r²SCAN predicts that IrYO4 in P2_1/c has a volume of 12 Å³ per atom.
GGA-PBEsol gives a He interstitial defect in Al2Ta3C in P4_132 a binding energy of one added He atom of -4.12 eV, a volume that one added He atom takes up of 5.8 Å³ and a change of the cell's net moment with one He atom added of 0.00 μB.
HSE gives CeBr2 in P63/mmc a calculated least direct gap of 1.48 eV.
HSE predicts that InHgCuTe3 in Cm has a complexity factor of the holes in HSE06 of 0.9, a hole mass in HSE06, in the lightest direction of 0.24 mₑ, a hole mass in HSE06, in the heaviest direction of 0.89 mₑ, a least vertical distance from the holes' band to the next, near its edge, in HSE06 of 0.02 eV, an assured complexity factor of the holes in HSE06 of 0.9 and an assured density-of-states mass of the holes in HSE06 of 0.36 mₑ.
r²SCAN predicts that a (100)-oriented ZnY2S4 surface in Fd-3m (remark: may be polar) has a surface energy of 0.8 J/m².
r²SCAN gives Pt2Cu in Pnma a density of 17.68 g/cm³, an energy above competing phases of 28 meV/atom, a cohesive energy of 5.20 eV/atom and a states at Fermi level of 0.76 per eV per atom.
DFT-LDA gives a (101)-oriented GaPt2Ca2 surface in C2/c a work function of 3.7 eV.
r²SCAN predicts that a (0001)-oriented Sn2CuCoHf2 surface in P3m1 (spin polarization neglected) has a surface energy of 1.7 J/m².
r2SCAN+rVV10 predicts that In3La5 in I4/mcm has a shear modulus of 18 GPa and a Young's modulus of 46 GPa.
r2SCAN+rVV10 gives Cu2Tl2GeSe4 in Fmm2 a density of 7.31 g/cm³, an energy above competing phases of 22 meV/atom and a cohesive energy of 3.43 eV/atom.
r²SCAN predicts that a (101)-oriented Al9Nb3Ti4 surface in P4/mmm has an adsorption energy of OH by r2SCAN of -2.10 eV, an adsorption energy of Cl by r2SCAN of -2.29 eV and an adsorption energy of Cl less that of OH by r2SCAN of -0.196 eV.
r2SCAN+rVV10 predicts that SnZrI6 in P-31c has a static permittivity that screens a point charge of 12.0.
r²SCAN gives a (001)-oriented Zr2Hf2O surface in P4/mmm a surface energy of 1.7 J/m².
GGA-PBEsol gives RuHf7Ba16O32 in P4/mmm a bulk modulus of 120 GPa.
r²SCAN predicts that Ga2TlSc5 in I4/mcm has a bulk modulus of 74 GPa.
r²SCAN gives Co8VY3 in R3m a magnetic moment of 0.7 μB per atom.